Computed values

Compound  Case  Functional  Remark  Result
the reaction Al(CH3CH(CH2)CH3)2(dmap)* → Al(CH3CH(CH2)CH3)(dmap)* + CH3CH(CH2)CH3* on Al/Cu-terminated θ-CuAl2(101)  dmap: 1-dimethylamino-2-propoxide  harmonic transition-state theory on r2SCAN+rVV10//rev-vdW-DF2  the same calculation in rev-vdW-DF2 missed its lab check on barriers  log10 of the forward rate constant in s⁻¹ (200 °C) 3.7; log10 of the forward rate constant in s⁻¹ (300 °C) 5.2; log10 of the forward rate constant in s⁻¹ (400 °C) 6.3; log10 of the backward rate constant in s⁻¹ (300 °C, per site at unit coverages) -1.2; log10 of the reaction probability per collision from the gas (300 °C) 0.0
reaction Co(Me-amd)2* + H* → Co(Me-amd)* + HMe-amd* on Co/Si-terminated CoSi(100) precovered with 10.2 H per nm²  1.56 nm² cell, HMe-amd: N,N'-dimethylacetamidine, Me-amd: N,N'-dimethylacetamidinate  harmonic transition-state theory on RPBE//rev-vdW-DF2  a lower minimum lies just before the saddle; DFT didn't follow the whole path; may be too fast, as any rise to the separated fragments isn't counted  log10 of the forward rate constant in s⁻¹ (200 °C, per site at unit coverages) 0.1; log10 of the forward rate constant in s⁻¹ (300 °C, per site at unit coverages) 2.5; log10 of the forward rate constant in s⁻¹ (400 °C, per site at unit coverages) 4.2